- tetragonal TiH₂(101) surface, 5.1 Å thin film: r²SCAN N(E) within ~0.2 eV of E_F 0.601 states/eV per atom
- hcp Ti(0001) surface, 18.6 Å thin film: RPBE N(E) within ~0.2 eV of E_F 1.405 states/eV per atom
- Fe₃Sn, (0001) film, around 8 angstroms thick, outermost tin swapped out for rhenium: GGA-PBE (remark: doubtful) N(E) within ~0.2 eV of E_F 1.081 states/eV per atom, spin polarisation in the vicinity of the Fermi level -47.47 %, largest single-site spin moment (m_max) 2.317 μ_B
- CoNiAl2 (P4/mmm): LDA N(E) within ~0.2 eV of E_F 0.546 states/eV per atom, average Fermi velocity 3.960 10⁵ m/s